Simulation summary

With LAK ΔSCF on r²SCAN geometries, we obtain for a Ta atom (bonded to 5 N at 2.17 to 2.27 Å and 1 Ta at 2.85 Å; 2.1 Å from the defect's centre; 4.5 Å into the electrode from the electrode's outer plane) at an N vacancy (4.4 Å into the electrode from the electrode's outer plane) in a stack of amorphous HfO2 between TaN(001) electrodes with 4.8 more O per nm² (remark: atoms' shifts narrowly missed their lab check; one small model of the interface; the stack has a lower, rebuilt form) a Ta 4f binding-energy shift from gaseous TaF₅ (Fermi-level reference for the solid, vacuum-level reference for the gas) of -12.08 eV and a Ta 4f BE shift vs. the mean BE inside the defect-free electrode of -0.30 eV.